## Zr2Pd2Ag2InAl (P-4m2), neutral In vacancy, 32-atom cell, from the pure elements
SCAN+rVV10 results
remark: doubtful: it includes the strain energy of another functional's geometry
formation energy: 3.01 eV

## strontium platinum silicide SrPt3Si2 (P6_3/mmc, #194), neutral oxygen interstitial defect (O_i), 36 atoms per supercell, pure elements as reference
r2SCAN+rVV10 results
remark: doubtful: it includes the strain energy of another functional's geometry
formation energy: -3.52 eV

## BaPdCu5P2 (P4/mmm), neutral P vacancy, 36-atom cell, from the pure elements
DFT-PBEsol results
formation energy: 1.99 eV

## intermetallic RhPd2In4 (I4/mmm, #139), neutral indium antisite on the rhodium site (In_Rh), 28 atoms per supercell, pure elements as reference
DFT-PBEsol results
formation energy: 2.00 eV

## intermetallic Rh5PtAl6 (Cmmm, #65), neutral vacant aluminum site (Va_Al) (next to 6 Al, 2 Pt and 6 Rh), 36 atoms per supercell, pure elements as reference
DFT (LDA) results
remark: doubtful: it includes the strain energy of another functional's geometry
formation energy: 2.52 eV

## intermetallic YV2Al4 (I4/mmm, #139), neutral vacant vanadium site (Va_V), 28 atoms per supercell, pure elements as reference
DFT-PBEsol results
remark: doubtful
formation energy: 2.63 eV

## Zr3Ge2SiN8 (Imm2, #44), neutral vacant germanium site (Va_Ge), 28 atoms per supercell, pure elements as reference
DFT-r2SCAN results
remark: doubtful: the cell, or its vacuum, may be too small for this result
formation energy: 3.02 eV

## intermetallic Ag7Cu2 (R-3, #148), neutral vacant silver site (Va_Ag) (next to 6 Ag and 6 Cu), 36-atom supercell, Cu-rich conditions
DFT-PBEsol results
formation energy: 1.18 eV